Computed values

| formula | space group | system | functional | remark | highest zone-center phonon [cm⁻¹] |
|---|---|---|---|---|---|
| rhombohedral AsGa₂In₃N₄ | R3m, No. 160 | - | PBEsol | without LO-TO splitting | 639 |
| trigonal CuNiPb₂ | P3̄m1, No. 164 | using the NiCuSb₂ cell parameters | LDA | without LO-TO splitting | 234 |